Computed values

Mg3In2GaAs3Se3 (Pmm2) by HSE → E_form -0.85 eV per atom
ordered Cd0.8Zn0.2Te (R3m) by r²SCAN+rVV10 → E_form -0.51 eV per atom